Compound & Symmetry & Method & Calculated band-gap energy (incl. SOC) [eV] \\
\hline
PtIr2Te6 & C2/m, monoclinic & HSE06 & 0.00 \\